DFT results

| Crystal | Space group | System | Method | Remark | Result | measured |
|---|---|---|---|---|---|---|
| AlB$_3$N$_2$P$_2$ | P3m1 | - | LDA | - | density of states within about 0.2 eV of the Fermi level 0.158 states/eV per atom | - |
| zinc-blende ZnSe | - | +3.6% biaxial (001) strain at constant perpendicular cell length | PET-MAD-S 1.6 (machine-learned potential) | - | energy relative to the unstrained cell 22.82 meV/atom; mean in-plane stress, positive in tension 4.131 GPa | - |
| FeSe | P4/nmm | -1.5% uniaxial strain parallel to [110] | rev-vdW-DF2 | doubtful | density of states within about 0.2 eV of the Fermi level 0.774 states/eV per atom; mean Fermi velocity 2.415 10⁵ m/s; energy relative to the unstrained cell 2.028 meV/atom; uniaxial stress, positive in tension -2.226 GPa | - |
| NiHg4 | Im-3m | at 6 GPa | LDA | without LO-TO splitting | highest zone-center phonon frequency 268 cm-1 | - |
| CrMn$_2$As$_3$ | Pm | - | PBE | - | largest spin moment on one atom 2.240 μB | - |
| Pb$_2$CGe | P-4m2 | - | optB88-vdW | - | volume 26.4 Å³/atom | - |
| NbMoCSi | P3m1 | - | MACE-MPA-0 (machine-learned potential) | - | shear modulus (Hill average) 66.50 GPa; Young's modulus (Hill average) 180.6 GPa; elastic constant C11 300.1 GPa; elastic constant C12 162.8 GPa; elastic constant C13 180.8 GPa; elastic constant C33 261.0 GPa | - |
| CsCl-type NaBr | Pm-3m | - | GW (G0W0@PBE) | - | computed band gap 5.29 eV | NaBr (NaCl structure, Fm-3m): band gap = 7.5 eV (approximate value) |